Simulation summary

Crystal, System, Theory, Remark, Apparent activation energy relative to the gas-phase reactant [eV]
reaction Mo(CH2CHCH2)Cp(CO)2* → Mo(CH2CHCH2)(CO)2* + (Cp)* on Mo(321) precovered with 10.8 O per nm², 1.67 nm² of surface per periodic cell, RPBE//rev-vdW-DF2, "the barrier may be far too high, as the path may not begin at the reactant's lowest pose; the layer rearranges into a higher form than its reference, and a lower one may exist; the path may rise further; any barrier to entering the layer is left out; only an estimate, as no saddle converged", 3.49